DFT results

Ta(CH3)(NH2)Cl2 adsorbed on N-terminated ε-TaN(10-11); rev-vdW-DF2 (remark: some starts fell apart, so it may be short-lived); smallest bond length between Ta of the adsorbate and N of the surface 2.04 Å; shortest bond from adsorbate Ta to surface Ta 2.89 Å; smallest bond length between C of the adsorbate and Ta of the surface 2.46 Å; smallest bond length between H of the adsorbate and Ta of the surface 2.11 Å; smallest bond length between Cl of the adsorbate and Ta of the surface 2.68 Å; smallest bond length between N of the adsorbate and Ta of the surface 2.20 Å